Simulation summary

## orthorhombic Co5Pt6 (space group Immm, No. 71)
GGA-PBEsol results
volume: 13.6 Å³ per atom

## tetragonal Ag3CuTi4Zr4 (space group I4mm, No. 107)
SevenNet-l3i5 (machine-learned potential) results
volume: 18.9 Å³ per atom